{"compound": "amorphous oxide with a metal composition of In:Ga:Zn = 3:1:2", "system": "In atom (bonded to 6 O; 3.53 Å from the defect) at an O vacancy holding one H (charge -1; as H on metal; the missing O was bonded to 3 In and 1 Zn; nearest metals Zn at 1.7 Å, In at 2.1 Å, In at 2.4 Å, In at 2.5 Å and In at 3.5 Å)", "method": "HSE06 on r2SCAN geometries", "remark": "such values missed their lab check, which had only other elements; a learned potential made the glass; it may ionize in a larger cell; metals trap two of the electrons, and in HSE06 such forms are almost never as stable as charge +1", "indium-115 quadrupolar coupling C_Q [MHz]": 99}
{"compound": "amorphous In-Ga-Zn oxide (In:Ga:Zn = 2:1:2)", "system": "In atom (bonded to 5 O at 2.08 to 2.16 Å), defect-free, quenched sample 2", "method": "HSE06 on r2SCAN geometries", "remark": "such values missed their lab check, which had only other elements; a learned potential made the glass", "indium-115 quadrupolar coupling C_Q [MHz]": 109}
{"compound": "amorphous In2O3", "system": "In atom (bonded to 5 O; 3.00 Å from the defect) at an O vacancy (charge 0; the missing O was bonded to 4 In; nearest metals In at 1.8 Å, In at 2.0 Å, In at 2.6 Å, In at 3.0 Å and In at 3.7 Å)", "method": "DFT (r2SCAN)", "remark": "such values missed their lab check, which had only other elements; a learned potential made the glass; it may ionize in a larger cell", "indium-115 quadrupolar coupling C_Q [MHz]": 306, "asymmetry parameter of the nuclear quadrupole interaction": 0.46}
{"compound": "amorphous ternary oxide containing indium and gallium in a mole ratio of 2 to 1", "system": "In atom (bonded to 5 O and 1 H; to 5 O without the defect; 2.20 Å from the defect) at interstitial H (charge -1; as H on metal; nearest metals In at 1.8 Å, In at 2.2 Å, In at 2.5 Å, In at 3.0 Å and In at 3.2 Å)", "method": "LAK on r2SCAN geometries", "remark": "such values missed their lab check, which had only other elements; a learned potential made the glass; usually not the lowest form at this charge; includes a lasting rearrangement of the glass", "indium-115 quadrupolar coupling C_Q [MHz]": 138}
{"compound": "amorphous InGaZnO4 (cooled at 3 K/ps)", "system": "In atom (bonded to 6 O; to 5 O without the defect; 3.66 Å from the defect) at interstitial H (charge -1; as a hydroxyl; nearest metals Zn at 2.5 Å, Zn at 2.6 Å, Ga at 2.7 Å, Zn at 2.8 Å and Ga at 3.2 Å)", "method": "HSE06 on r2SCAN geometries", "remark": "such values missed their lab check, which had only other elements; a learned potential made the glass; metals trap two of the electrons, and in HSE06 such forms are almost never as stable as charge +1; includes a lasting rearrangement of the glass", "indium-115 quadrupolar coupling C_Q [MHz]": 246}
{"compound": "amorphous In-Ga-Zn oxide (In:Ga:Zn = 4:1:1)", "system": "In atom (bonded to 5 O; to 6 O without the defect; 2.26 Å from the defect) at an O vacancy (charge 0; the missing O was bonded to 2 In and 2 Ga; nearest metals Ga at 1.5 Å, Ga at 1.7 Å, In at 2.3 Å, In at 2.4 Å and Ga at 3.4 Å)", "method": "HSE06 on r2SCAN geometries", "remark": "such values missed their lab check, which had only other elements; a learned potential made the glass; the structure isn't a minimum in HSE06", "indium-115 quadrupolar coupling C_Q [MHz]": 126}
{"compound": "amorphous In-Zn oxide (In:Zn = 5:1)", "system": "In atom (bonded to 5 O and 1 H; to 5 O without the defect; 1.92 Å from the defect) at interstitial H (charge -1; as H on metal; nearest metals In at 1.9 Å, In at 1.9 Å, In at 2.1 Å, In at 3.0 Å and In at 3.2 Å)", "method": "DFT (r2SCAN)", "remark": "such values missed their lab check, which had only other elements; a learned potential made the glass; usually not the lowest form at this charge", "indium-115 quadrupolar coupling C_Q [MHz]": -105, "asymmetry parameter of the nuclear quadrupole interaction": 0.47}
{"compound": "amorphous ternary oxide containing indium and gallium in a mole ratio of 3 to 1", "system": "In atom (with a share of the trapped electrons; neighbours O at 2.12, 2.13, 2.14 and 2.34 Å; nearest metal In at 3.00 Å; 1.79 Å from the defect) at an O vacancy (charge 0; the missing O was bonded to 3 In; nearest metals In at 1.8 Å, In at 2.2 Å, In at 2.3 Å, In at 2.8 Å and Ga at 3.8 Å)", "method": "DFT (r2SCAN)", "remark": "such values missed their lab check, which had only other elements; a learned potential made the glass", "indium-115 quadrupolar coupling C_Q [MHz]": 232, "asymmetry parameter of the nuclear quadrupole interaction": 0.66}
{"compound": "amorphous oxide with a metal composition of In:Ga:Zn = 5:1:3", "system": "In atom (bonded to 6 O; 3.95 Å from the defect) at an O vacancy (charge 0; the missing O was bonded to 3 In and 1 Zn; nearest metals Zn at 1.6 Å, In at 2.0 Å, In at 2.2 Å, In at 2.4 Å and In at 3.6 Å)", "method": "HSE06 on r2SCAN geometries", "remark": "such values missed their lab check, which had only other elements; a learned potential made the glass; it may ionize in a larger cell", "indium-115 quadrupolar coupling C_Q [MHz]": 209}
{"compound": "amorphous oxide with a metal composition of In:Ga:Zn = 2:1:1", "system": "In atom (bonded to 6 O; 3.55 Å from the defect) at an O vacancy (charge +2; the missing O was bonded to 1 In and 2 Ga; nearest metals Ga at 2.3 Å, In at 2.5 Å, Ga at 2.6 Å, In at 3.1 Å and In at 3.6 Å)", "method": "LAK on r2SCAN geometries", "remark": "such values missed their lab check, which had only other elements; a learned potential made the glass", "indium-115 quadrupolar coupling C_Q [MHz]": -225}
{"compound": "amorphous oxide with a metal composition of In:Ga:Zn = 5:1:6", "system": "In atom (bonded to 5 O; 3.45 Å from the defect) at an O vacancy holding one H (charge +1; as H on metal; the missing O was bonded to 1 In, 1 Ga and 1 Zn; nearest metals Ga at 1.8 Å, In at 2.0 Å, Zn at 2.8 Å, In at 3.4 Å and Zn at 3.7 Å)", "method": "DFT (r2SCAN)", "remark": "such values missed their lab check, which had only other elements; a learned potential made the glass", "indium-115 quadrupolar coupling C_Q [MHz]": -209, "asymmetry parameter of the nuclear quadrupole interaction": 0.89}
{"compound": "amorphous In-Ga-Zn oxide (In:Ga:Zn = 10:1:1)", "system": "In atom (bonded to 5 O; 3.52 Å from the defect) at an O vacancy (charge +2; the missing O was bonded to 3 In and 1 Zn; nearest metals In at 2.5 Å, In at 2.5 Å, In at 2.6 Å, Zn at 2.7 Å and In at 3.3 Å)", "method": "HSE06 on r2SCAN geometries", "remark": "such values missed their lab check, which had only other elements; a learned potential made the glass", "indium-115 quadrupolar coupling C_Q [MHz]": -135}
{"compound": "amorphous In-Ga oxide (In:Ga = 1:1)", "system": "In atom (bonded to 5 O; 3.21 Å from the defect) at interstitial H (charge +1; as a hydroxyl; nearest metals Ga at 2.4 Å, In at 2.6 Å, In at 2.6 Å, In at 2.9 Å and In at 3.2 Å)", "method": "DFT (r2SCAN)", "remark": "such values missed their lab check, which had only other elements; a learned potential made the glass", "indium-115 quadrupolar coupling C_Q [MHz]": -174, "asymmetry parameter of the nuclear quadrupole interaction": 0.76}
{"compound": "amorphous oxide with a metal composition of In:Ga:Zn = 3:1:1", "system": "In atom (with a share of the trapped electrons; neighbours O at 2.10, 2.16, 2.27 and 2.47 Å; nearest metal Zn at 2.61 Å; 3.24 Å from the defect) at interstitial H (charge -1; as a hydroxyl; nearest metals In at 2.7 Å, In at 2.8 Å, In at 2.9 Å, In at 3.0 Å and Zn at 3.1 Å)", "method": "LAK on r2SCAN geometries", "remark": "such values missed their lab check, which had only other elements; a learned potential made the glass; metals trap two of the electrons, and in HSE06 such forms are almost never as stable as charge +1; includes a lasting rearrangement of the glass", "indium-115 quadrupolar coupling C_Q [MHz]": -414, "asymmetry parameter of the nuclear quadrupole interaction": 0.15}
{"compound": "amorphous In-Ga-Zn oxide (In:Ga:Zn = 4:2:3)", "system": "In atom (bonded to 5 O; 3.66 Å from the defect) at interstitial H (charge +1; as a hydroxyl; nearest metals Ga at 2.4 Å, In at 2.7 Å, Ga at 2.8 Å, In at 2.8 Å and In at 2.8 Å)", "method": "DFT (r2SCAN)", "remark": "such values missed their lab check, which had only other elements; a learned potential made the glass", "indium-115 quadrupolar coupling C_Q [MHz]": 103, "asymmetry parameter of the nuclear quadrupole interaction": 0.76}
{"compound": "amorphous ternary oxide containing indium and zinc in a mole ratio of 2 to 1", "system": "In atom (bonded to 5 O; 2.66 Å from the defect) at an O vacancy holding two H (charge 0; as two H on metals; the missing O was bonded to 4 In; nearest metals In at 2.1 Å, In at 2.2 Å, In at 2.7 Å, In at 3.0 Å and In at 3.5 Å)", "method": "DFT (r2SCAN)", "remark": "such values missed their lab check, which had only other elements; a learned potential made the glass; the structure isn't a minimum in HSE06", "indium-115 quadrupolar coupling C_Q [MHz]": 247, "asymmetry parameter of the nuclear quadrupole interaction": 0.85}
{"compound": "amorphous oxide with a metal composition of In:Ga:Zn = 2:2:1", "system": "In atom (bonded to 5 O; to 6 O without the defect; 3.60 Å from the defect) at interstitial H (charge +1; as a hydroxyl; nearest metals In at 2.4 Å, In at 2.6 Å, Ga at 2.7 Å, In at 3.1 Å and In at 3.3 Å)", "method": "HSE06 on r2SCAN geometries", "remark": "such values missed their lab check, which had only other elements; a learned potential made the glass; includes a lasting rearrangement of the glass; the sign means little, as η is near 1", "indium-115 quadrupolar coupling C_Q [MHz]": 267}